Simulation summary

[DFT (PBEsol)] Co [P6₃/mmc, no. 194], (0001)[1-100] shear at a constant hydrostatic pressure of 8 GPa, other stress components relaxed, stress and strain relative to the hydrostatic state: strain enthalpy (at 14% shear strain) = 53.5 meV/atom
[G0W0@ωB97X-D3(BJ)//ωB97X-D3(BJ)] gaseous In(OMe)3, name: trimethoxoindium: binding energy of occupied level 1 (counted from the highest, with levels of like energy grouped) = 10.3 eV
[BEEF-vdW on rev-vdW-DF2 geometries] bare Ir(111), ordered monolayer of the carboxylic acid C7HF5O2 (R-COOH → RCOO* + ½ H2, R = pentafluorophenyl), 2.62 molecules per nm², 1 per cell (remark: this kind of calculation missed its lab check; such changes were mostly too negative): change in work function on coating = -0.30 eV
[hybrid DFT (HSE06)] Cu2O [Pn-3m], Zn on Cu's site next to Zn on Cu's site, in its lowest form at each charge (remark: not checked against measurements): change in formation energy at a hydrostatic volume change of -1.5% (charge 0) = 58 meV, change in formation energy at a hydrostatic volume change of +1.5% (charge 0) = -67 meV, change in formation energy at -2% biaxial strain in the (001) plane in the most favourable orientation (charge 0) = -6 meV, change in formation energy at +2% biaxial strain in the (001) plane in the most favourable orientation (charge 0) = -83 meV, change in formation energy at -1% strain under uniaxial stress along [110] in the most favourable orientation (charge 0) = -3 meV, change in formation energy at +1% strain under uniaxial stress along [110] in the most favourable orientation (charge 0) = -31 meV
[optB86b-vdW on r2SCAN geometries] tantalum nitride (TaN) [P-6m2, no. 187], gallium diffusing by the vacancy mechanism, N-site substitutional–vacancy pair, vacancy also on the N site (remark: not checked against measurements; activation energies built on it missed their lab check): migration barrier (within the (001) plane) = 3.82 eV, upper bound on the migration barrier (in all three dimensions) = 5.91 eV, top of the highest hop in which the guest moves (above the lowest guest-vacancy pair) = 2.26 eV
[optB88-vdW//rev-vdW-DF2] Ru(dmpd)2* → Ru(CH₃C(CH)CHC(CH₂)CH₃)(dmpd)* + H* on Ru(0001) at 7.5 CO per nm² precoverage, 1.59 nm² cell, dmpd: 2,4-dimethylpentadienyl (remark: the same calculation in rev-vdW-DF2 missed its lab check on clean surfaces' barriers; any barrier to entering the layer is left out): energy of the transition state relative to the gas-phase reactant = -0.51 eV
[DFT (r2SCAN)] InGaZnO4 [P2/m], Hf on In's site next to a vacancy of Ga, with its cations ordered, on the In site with 6 O neighbours at a mean 2.19 Å, net spin 1 μB at charge -1 and 0 μB at charge -2: mass-weighted displacement ΔQ between the charge states (-1/-2) = 1.92 amu^½ Å, largest displacement of an atom between the charge states (-1/-2) = 0.17 Å
[transition-state theory on HSE06//r2SCAN+rVV10 with r2SCAN+rVV10's prefactor] Na adatom on single-layer 1T-PtSe₂ (remark: the same calculation in r2SCAN+rVV10 missed its lab check on barriers; the program warned about an electronic state; may depend on the cell and k-mesh; only a scale, as the barrier is under 3 kT): rate per path of hopping in the easiest direction (250 °C) = 2.9e+11 s⁻¹, rate per path of hopping in the easiest direction (400 °C) = 4.6e+11 s⁻¹
[ωB97X-D3(BJ)] activated complex of the insertion SiH₂I₂(g) + SiF₂(g) → SiHF₂SiHI₂(g), on the singlet surface: Si-H distance (breaking bond) = 1.70 Å, Si-H Mayer bond order (breaking bond) = 0.48, Si-Si distance (forming bond) = 2.31 Å, Si-Si Mayer bond order (forming bond) = 0.88, Si-H distance (forming bond) = 1.79 Å, Si-H Mayer bond order (forming bond) = 0.45
[r2SCAN+rVV10] amorphous SiOCN with 11% H (modelled as Si40O40N18C10H14), reaction Si-N + H2S → Si-SH + H-N of one molecule with one Si-N bond, at one 1.72 Å bond picked for a low transition state, with the attacked Si bonded to 1 O and 3 N, and the leaving N to 1 H and 2 Si at angles of 116° and 116° to the bond (remark: this method missed its lab check on reaction energies; the glass is a bond-switching model; the attacked bond doesn't fully break): reaction energy (from the free gas and the empty glass, negative if favourable) = -0.05 eV
[r2SCAN on HSE06 geometries] HfZrO4 [Pc], Co on Hf's site, polar orthorhombic phase, Hf and Zr in alternate (001) planes, charge +1, spin 1, about C1 symmetry, nucleus: O with 1 Co at 1.85 Å and 2 Zr at 2.09 to 2.21 Å, 1.85 Å from the atom with the most spin (remark: a lower, rearranged state exists; the ground state is unsure): quadrupole coupling eQVzz/h of ¹⁷O = -6.48 MHz, net spin on the atom (in its Voronoi cell) = 0.046 electrons
[RPBE//rev-vdW-DF2] elimination of one N(CH3)2 ligand from surface-bound Al(N(CH3)2)2(ethylcyclopentadienyl), leaving Al(N(CH3)2)(ethylcyclopentadienyl)* and N(CH3)2* on the Al/Ir-terminated (110) face of IrAl (remark: an adsorbate's ring lies on the surface, and has nearly left its metal): activation barrier from the adsorbed reactant = 1.06 eV